Relaxed structures from a DFT study of the reaction W(CO)6 → W(CO)5* + CO* (dissociative adsorption) on bare Nb(110)

They can include metastable forms and reference structures, such as a clean host or a free molecule. Learned potentials proposed many of the starting structures, and made any amorphous part.

A slab (C6Nb64O6W), relaxed in r2SCAN+rVV10 with the first 32 atoms held:
77
Lattice="11.4108 0 0 -3.8036 10.7582 0 0 0 27.5" pbc="T T F"
Nb 0.951 1.345 6
Nb 3.804 1.345 6
Nb 6.656 1.345 6
Nb 9.509 1.345 6
Nb 0 4.034 6
Nb 2.853 4.034 6
Nb 5.705 4.034 6
Nb 8.558 4.034 6
Nb -0.951 6.724 6
Nb 1.902 6.724 6
Nb 4.754 6.724 6
Nb 7.607 6.724 6
Nb -1.902 9.413 6
Nb 0.951 9.413 6
Nb 3.804 9.413 6
Nb 6.656 9.413 6
Nb 0 0 8.329
Nb 2.853 0 8.329
Nb 5.705 0 8.329
Nb 8.558 0 8.329
Nb -0.951 2.69 8.329
Nb 1.902 2.69 8.329
Nb 4.754 2.69 8.329
Nb 7.607 2.69 8.329
Nb -1.902 5.379 8.329
Nb 0.951 5.379 8.329
Nb 3.804 5.379 8.329
Nb 6.656 5.379 8.329
Nb -2.853 8.069 8.329
Nb 0 8.069 8.329
Nb 2.853 8.069 8.329
Nb 5.705 8.069 8.329
Nb 0.952 1.347 10.655
Nb 3.807 1.344 10.654
Nb 6.654 1.349 10.661
Nb 9.51 1.345 10.658
Nb 0 4.038 10.656
Nb 2.853 4.04 10.676
Nb 5.696 4.041 10.673
Nb 8.555 4.034 10.661
Nb -0.945 6.724 10.664
Nb 1.909 6.719 10.676
Nb 4.75 6.722 10.677
Nb 7.61 6.72 10.655
Nb -1.901 9.413 10.66
Nb 0.953 9.408 10.664
Nb 3.8 9.413 10.656
Nb 6.655 9.412 10.655
Nb -0.001 0.001 12.89
Nb 2.852 0.002 12.896
Nb 5.705 0.001 12.901
Nb 8.558 0.003 12.895
Nb -0.95 2.688 12.895
Nb 1.905 2.696 12.863
Nb 4.769 2.673 12.876
Nb 7.63 2.674 12.901
Nb -1.902 5.378 12.901
Nb 0.937 5.384 12.89
Nb 6.68 5.368 12.877
Nb -2.854 8.068 12.897
Nb -0.028 8.088 12.907
Nb 2.842 8.083 12.889
Nb 5.703 8.065 12.861
Nb 3.795 5.386 13.058
O 3.893 5.329 15.373
C 4.407 4.959 16.347
O 5.478 1.334 16.817
O 8.195 5.02 16.822
C 5.421 2.397 17.224
C 7.161 4.756 17.225
W 5.314 4.297 18.009
C 3.488 3.849 18.828
C 5.216 6.176 18.823
O 2.471 3.603 19.283
O 5.163 7.223 19.275
C 6.247 3.602 19.715
O 6.759 3.216 20.659
